Calculated properties

compound  space group  functional  remark  energy of mixing from Sr3SiCl2 and Pb3SiCl2 in the Immm structure [meV/atom]
Cl2 Pb2 Si1 Sr1  C2/m, monoclinic  DFT-LDA  doubtful: it includes the strain energy of another functional's geometry  -137.4